Computed values

Within HSE06, a (101) slab of V8Sn (about 12 Å thick ({310} on the underlying cubic axes)) is found to have a theoretical electronic band gap of 0.00 eV.